DFT results

We ran r²SCAN with the coupling to phonons on AgSr (No. 63) (spin-orbit: if heavy) and found that its Sommerfeld coefficient γ (r2SCAN, SOC-corrected where applicable) is 3.77 mJ/(mol K²). We ran HSE06 on Ni15Ti4O24 (P-3m1) and found that its maximum phonon frequency ω_max at Γ (HSE06, no NAC) is 808 cm-1, its HSE06 integrated intensity of the strongest infrared band is 7853 km/mol per formula unit, its HSE06 total integrated infrared absorption intensity per unit volume is 73.43 km/mol per Å³, its strongest IR line intensity normalized to the sum of all IR intensities, calculated with HSE06 is 25 % and its position of the strongest IR peak (HSE06) is 621 cm-1. When Hg3In2Se6 (R3) is calculated with r²SCAN+rVV10, the heat of formation is -0.4 eV atom⁻¹. When BCsSe3 (No. 14) is calculated with perturbation theory for the dielectric response (r²SCAN), the electronic dielectric constant used for the polaron calculation is 4.56. Experiment gives Ga2S3 (α, monoclinic, Cc) an optical gap of 3.44 eV. When hexagonal Ga2S3 (No. 169) is calculated with r²SCANh, the calculated band gap Eg is 3.0 eV. When Cr3InMn2Se8 (No. 166) is calculated with Boltzmann equation in r²SCAN, the r2SCAN BTE coherent share of κ_lat at 300 K is 2.45 % and the r2SCAN average phonon linewidth-to-frequency ratio at 300 K is 0.9 %. When Sn2Te5 (No. 12) is calculated with r2SCAN, the mass per unit volume is 6.46 g/cc, the E_compound − E_competing phases is 51 meV per atom, the cohesive energy of the solid is 2.66 eV atom⁻¹ and the density of states at the Fermi level is 0.23 per eV per atom. We ran DD-RSH-CAM with spin-orbit coupling on CsCuSe3Zr (No. 63) and found that its calculated band gap Eg is 1.3 eV. When Zn2TeSe (P-4m2) is calculated with r²SCAN+rVV10, averaged at 300 K, the mean hole effective mass mh* is 0.48 m_0. We ran r2SCAN on the (11-1) face of As3CuGe2 (No. 9) and found that its γ_surf is 0.7 J m-2. When Ge2Ni (No. 64) is calculated with r2SCAN, the average volume per atom is 15 A^3/atom. When L10 GaMn (No. 123) is calculated with r2SCAN, the heat of formation is -0.2 eV atom⁻¹.